## ZrVS₄ (space group P-6m2, no. 187), under +1% of biaxial strain in the (0001) plane
DFT-r2SCAN results
electronic DOS in a window of about ±0.4 eV centered on the Fermi energy: 0.258 states/eV per atom
spin polarisation of the electronic states near the Fermi level: 26.89 %
largest atomic spin magnetic moment: 1.084 Bohr magnetons

## (100) CsSrBr₃ surface (space group Pnma, no. 62), 8.4 Å film
revPBE+D3(BJ) results
EA: 2.15 eV

## Li4MgBi3 (space group I4/mmm)
DFT-r2SCAN results
formation energy per atom: -0.36 eV per atom

## (110) AlCu surface (space group P4/mmm, no. 123), 15.8 Å film
DFT-PBEsol results
E_vac − E_F: 4.58 eV